According to r2SCAN on r2SCAN+rVV10 geometries, an F atom (in ClF2; bonded to Cl; F-Cl 1.71 Å) of reacted ClF3 (split into ClF2 (on O) and F (on Hf)) on fluorinated m-HfO2(001) with 7.6 bridging F/nm² (at a coverage of 0.95/nm²) (remark: one of several forms of this termination; the surface is metastable, as it has a lower form; other products may be lower) has a F Bader charge (ground state) of -0.45 e, a Bader charge of F with the core hole (hole charge included) of 0.10 e and an adsorbate Bader electron gain in the core-hole state (overstates charge transfer) of 0.39.

At the r2SCAN ΔSCF on r2SCAN+rVV10 geometries level, a C atom (bonded to 3 H and C; one of 4 alike) of intact adsorbed Zr(OEt)4 on α-cristobalite SiO2(101) surface with 4.9 single silanol groups per nm² (at a coverage of 0.61/nm²) (remark: not checked against measurements) shows a core-level C 1s binding-energy shift (relative to C bonded to 3 H and C in gaseous Zr(OEt)4) of -0.16 eV, an initial-state part of the C 1s shift (relative to C bonded to 3 H and C in gaseous Zr(OEt)4) of 0.37 eV and a final-state (screening) part of the C 1s shift (relative to C bonded to 3 H and C in gaseous Zr(OEt)4) of -0.53 eV.